According to HSE06 on r²SCAN geometries, a metal with a share of the trapped electrons at an O vacancy (charge 0) in amorphous 1:4:1 indium-gallium-zinc oxide (remark: such values missed their lab check, which had only other elements; a learned potential made the glass; some sites may ionize in a larger cell; some sites include a lasting rearrangement of the glass) has a site-averaged magnitude of C_Q for ¹¹⁵In (10 sites with In in that position) of 279 MHz, a minimum magnitude of the ¹¹⁵In quadrupolar coupling constant C_Q over 10 In sites of 103 MHz, a ¹¹⁵In quadrupole coupling e²qQ/h (C_Q), largest magnitude among 10 sites occupied by In of 511 MHz and a site-to-site variation in the absolute ¹¹⁵In quadrupole coupling constant C_Q (1σ, 10 indium sites) of 134 MHz. At the r2SCAN meta-GGA level, the metal atom (of those within 4 Å) whose 1s level changes most at an O vacancy (charge +2) in amorphous indium-zinc oxide (2:1 In:Zn) (remark: such values missed their lab check, which had only other elements; a learned potential made the glass; some sites aren't minima in HSE06; some sites include a lasting rearrangement of the glass) shows a site-averaged magnitude of C_Q for ¹¹⁵In (24 sites with In in that position) of 250 MHz, a minimum magnitude of the ¹¹⁵In quadrupolar coupling constant C_Q over 24 In sites of 136 MHz, a ¹¹⁵In quadrupole coupling e²qQ/h (C_Q), largest magnitude among 24 sites occupied by In of 418 MHz, a site-to-site variation in the absolute ¹¹⁵In quadrupole coupling constant C_Q (1σ, 24 indium sites) of 71 MHz, an absolute value of C_Q(¹¹⁵In), averaged over the 5 sites with 4-fold oxygen coordination of 233 MHz and an absolute value of C_Q(¹¹⁵In), averaged over the 16 sites with 5-fold oxygen coordination of 264 MHz. At the LAK on r²SCAN geometries level, the metal atom (of those within 4 Å) whose 1s level changes most at interstitial H (charge +1) in amorphous indium-zinc oxide (5:1 In:Zn) (remark: such values missed their lab check, which had only other elements; a learned potential made the glass; some sites include a lasting rearrangement of the glass) shows a site-averaged magnitude of C_Q for ¹¹⁵In (21 sites with In in that position) of 210 MHz, a minimum magnitude of the ¹¹⁵In quadrupolar coupling constant C_Q over 21 In sites of 70 MHz, a ¹¹⁵In quadrupole coupling e²qQ/h (C_Q), largest magnitude among 21 sites occupied by In of 323 MHz, a site-to-site variation in the absolute ¹¹⁵In quadrupole coupling constant C_Q (1σ, 21 indium sites) of 79 MHz, an absolute value of C_Q(¹¹⁵In), averaged over the 3 sites with 4-fold oxygen coordination of 228 MHz and an absolute value of C_Q(¹¹⁵In), averaged over the 11 sites with 5-fold oxygen coordination of 252 MHz. At the LAK on r²SCAN geometries level, the metal atom (of those within 4 Å) whose 1s level changes most at an O vacancy (charge +2) in amorphous 1:1:4 indium-gallium-zinc oxide (remark: such values missed their lab check, which had only other elements; a learned potential made the glass; some sites include a lasting rearrangement of the glass) shows a site-averaged magnitude of C_Q for ¹¹⁵In (6 sites with In in that position) of 269 MHz, a minimum magnitude of the ¹¹⁵In quadrupolar coupling constant C_Q over 6 In sites of 185 MHz, a ¹¹⁵In quadrupole coupling e²qQ/h (C_Q), largest magnitude among 6 sites occupied by In of 328 MHz and a site-to-site variation in the absolute ¹¹⁵In quadrupole coupling constant C_Q (1σ, 6 indium sites) of 61 MHz. According to HSE06 on r²SCAN geometries, a metal with a share of the trapped electrons at an O vacancy (charge 0) in amorphous 4:2:3 indium-gallium-zinc oxide (remark: such values missed their lab check, which had only other elements; a learned potential made the glass; some sites may ionize in a larger cell; some sites include a lasting rearrangement of the glass) has a site-averaged magnitude of C_Q for ¹¹⁵In (24 sites with In in that position) of 245 MHz, a minimum magnitude of the ¹¹⁵In quadrupolar coupling constant C_Q over 24 In sites of 87 MHz, a ¹¹⁵In quadrupole coupling e²qQ/h (C_Q), largest magnitude among 24 sites occupied by In of 478 MHz, a site-to-site variation in the absolute ¹¹⁵In quadrupole coupling constant C_Q (1σ, 24 indium sites) of 96 MHz, an absolute value of C_Q(¹¹⁵In), averaged over the 4 sites with 3-fold oxygen coordination of 330 MHz and an absolute value of C_Q(¹¹⁵In), averaged over the 13 sites with 4-fold oxygen coordination of 254 MHz. According to HSE06 on r²SCAN geometries, the nearest metal to an H on metal at an O vacancy holding two H (charge 0) in amorphous 1:1:2 indium-gallium-zinc oxide (remark: such values missed their lab check, which had only other elements; a learned potential made the glass; some sites include a lasting rearrangement of the glass) has a site-averaged magnitude of C_Q for ¹¹⁵In (7 sites with In in that position) of 352 MHz, a minimum magnitude of the ¹¹⁵In quadrupolar coupling constant C_Q over 7 In sites of 202 MHz, a ¹¹⁵In quadrupole coupling e²qQ/h (C_Q), largest magnitude among 7 sites occupied by In of 529 MHz and a site-to-site variation in the absolute ¹¹⁵In quadrupole coupling constant C_Q (1σ, 7 indium sites) of 117 MHz.